DFT (r2SCAN) predicts that MgPd14Sb in P4/mmm has a color coordinate L* of 84, a CIELAB red-green coordinate a* of 0.00, a CIELAB b* of 4 and a C* of 4.
DFT (r2SCAN) predicts that AcRh2Al5 in Immm has a color coordinate L* of 76, a CIELAB red-green coordinate a* of 2, a CIELAB b* of 3 and a C* of 4.